When the point defect Co_{Cd} in Cd3 S2 Te1 (space group Fdd2) (Wyckoff site 16b, x = 0.02, y = 0.08, z = 0.51, growth conditions minimizing the defect formation energy) is calculated with r2SCAN+rVV10 with HSE06 band edges (remark: further charges may be stable), the defect formation energy at the valence band maximum (q = +2) is 0.96 eV, the defect formation energy at the valence band maximum (q = +1) is 0.30 eV, the defect formation energy at the valence band maximum (q = 0) is 0.27 eV and the defect formation energy at the valence band maximum (q = -1) is 2.19 eV.

We ran r2SCAN+rVV10 on the Al1 K1 Te2(101) surface (space group I4/mcm) (Te-terminated, with KAl beneath) and found that its direction-averaged surface stress (tensile positive) is 0.1 N/m.

When Cl migration by the vacancy mechanism in MgO (rock-salt, on O's site, paired with a vacancy of O, charge +1) is calculated with r2SCAN (remark: At the highest saddle the closed shell isn't the lowest electronic state; this method missed its lab check), the 3D migration barrier is 4.80 eV.

We ran r2SCAN with HSE06 band edges on the point defect H_{i} in Dy2 O1 S2 (space group Pnma) (remark: 4f levels left out) and found that its charge-state transition level (-/+) referenced to the VBM is 2.03 eV and its charge-state transition level (-/+) under the CBM is 1.10 eV.